First-principles data

We ran r2SCAN+rVV10 on C12H15N3S (space group No. 2) and found that its electrons per atom (filled shells, C 2p) is 2.8, its band centre from the valence band top (filled shells, C 2p) is -4.97 eV, its electrons per atom (filled shells, H 1s) is 0.7, its band centre from the valence band top (filled shells, H 1s) is -5.75 eV, its electrons per atom (filled shells, N 2p) is 3.5 and its band centre from the valence band top (filled shells, N 2p) is -5.63 eV.

When Ba3ZnB5O14P (space group No. 31) is calculated with r²SCAN, the electrons per atom (filled shells, Ba 5p) is 5.9, the band centre from the valence band top (filled shells, Ba 5p) is -10.39 eV, the electrons per atom (filled shells, Zn 3d) is 9.9, the band centre from the valence band top (filled shells, Zn 3d) is -3.55 eV, the electrons per atom (filled shells, B 2p) is 1.1 and the band centre from the valence band top (filled shells, B 2p) is -5.02 eV.

We ran r²SCAN on Ni3Sc2Ge (space group No. 194) and found that its electrons per atom (filled shells, Ge 4p) is 3.4 and its band centre from the Fermi level (filled shells, Ge 4p) is -3.84 eV.

When Sr8P5 (space group No. 12) is calculated with r2SCAN+rVV10, the electrons per atom (filled shells, P 3p) is 4.9 and the band centre from the Fermi level (filled shells, P 3p) is -1.72 eV.

When CuGd2O4 (space group No. 64) is calculated with r²SCAN, the electrons per atom (filled shells, Gd 5d) is 1.2, the band centre from the valence band top (filled shells, Gd 5d) is -2.93 eV, the electrons per atom (filled shells, Gd 4f) is 7.1, the band centre from the valence band top (filled shells, Gd 4f) is -2.54 eV, the electrons per atom (filled shells, Cu 3d) is 9.3 and the band centre from the valence band top (filled shells, Cu 3d) is -2.69 eV.

We ran r²SCAN on Y6AsSe5 (space group No. 12) and found that its electrons per atom (filled shells, Y 4d) is 2.2, its electrons per atom (filled shells, As 4s) is 1.4, its band centre from the Fermi level (filled shells, As 4s) is -11.84 eV, its electrons per atom (filled shells, As 4p) is 3.9, its band centre from the Fermi level (filled shells, As 4p) is -3.68 eV and its electrons per atom (filled shells, Se 4p) is 4.6.

We ran r²SCAN on Pt9CoNb2 (space group No. 123) and found that its electrons per atom (filled shells, Nb 4d) is 4.1, its band centre from the Fermi level (filled shells, Nb 4d) is -4.10 eV, its electrons per atom (filled shells, Co 3d) is 7.6, its band centre from the Fermi level (filled shells, Co 3d) is -2.57 eV, its electrons per atom (filled shells, Pt 5d) is 8.9 and its band centre from the Fermi level (filled shells, Pt 5d) is -3.97 eV.

When InMn2O5 (space group No. 63) is calculated with r2SCAN+U, the electrons per atom (filled shells, O 2p) is 5.0 and the band centre from the Fermi level (filled shells, O 2p) is -4.21 eV.